DFT results

r2SCAN meta-GGA gives a neutral vacancy on the selenium sublattice (site 2 of 2) in ordered SrS0.2Se0.8 (I4/mmm, no. 139) (30-atom supercell, referenced to the pure elements) a defect formation energy of 5.20 eV.
r2SCAN meta-GGA predicts that neutral lithium in an interstitial position in Cs1 Mn1 Te2 (P-1, no. 2) (32 atoms per supercell) (remark: doubtful) has a net spin moment of the cell of 0.333 μB and a largest spin moment on one atom of 4.285 μB.
HSE06 hybrid DFT gives MgCdZn6S8 (P-42m) a calculated widest gap near the Fermi level of 3.255 eV and a calculated gap between filled and empty levels of 3.255 eV.
HSE06 hybrid DFT predicts that the (11-20) surface plane of Co1 Ni2 Pd1 (R3m, no. 160) (thickness t = 5.1 Å) (remark: doubtful: it includes the strain energy of another functional's geometry) has a surface energy of 1.30 J/m².
r2SCAN meta-GGA predicts that the (010) surface plane of Si1 Y3 (Pnma, no. 62) (thickness t = 13.6 Å) has a surface energy of 1.16 J/m².
TM predicts that the (010) surface plane of Bi1 Cl1 O2 Sr1 (P21/m, no. 11) (thickness t = 4.2 Å) has an ionization potential of 5.82 eV.
r2SCAN meta-GGA predicts that C1 Fe2 La2 Si2 (C2/m, no. 12) has a density of 6.112 g/cm³, a mean distance to the nearest neighbour of 2.192 Å, a lattice constant a of 10.93 Å, a lattice constant b of 3.998 Å, a lattice constant c of 7.110 Å and a β of the conventional cell of 126.8 °.
DFT (PBEsol) predicts that Al2 Se1 Te2 (I41md, no. 109) has a hole mass (harmonic mean over directions) of 0.339 m_e, an elastic constant C11 of 59.75 GPa, an elastic constant C12 of 12.91 GPa, an elastic constant C13 of 5.94 GPa, an elastic constant C33 of 31.12 GPa and an elastic constant C44 of 12.70 GPa.
r2SCAN+rVV10 gives Nb10 Ti1 (C2/m, no. 12) a density of states within about 0.4 eV of the Fermi level of 1.399 states/eV per atom.
MACE-MPA-0 (machine-learned potential) predicts that Co2 Cu1 Ni1 (I-4m2, no. 119) has a volume of 11.2 Å³ per atom.
DFT (PBEsol) gives nickel-site ruthenium in rhombohedral LaNiO3 (12.5% Ru-doped) (remark: doubtful) a density of states within about 0.4 eV of the Fermi level of 0.374 states/eV per atom, a spin polarisation near the Fermi level of 4.87 %, a net spin moment of the cell of 0.796 μB and a largest spin moment on one atom of 1.142 μB.
r2SCAN meta-GGA gives Co substituting for Rh (site 4 of 4) in W2Rh9Zn (P4/mmm) (5.56% Co) a density of states within about 0.4 eV of the Fermi level of 0.747 states/eV per atom.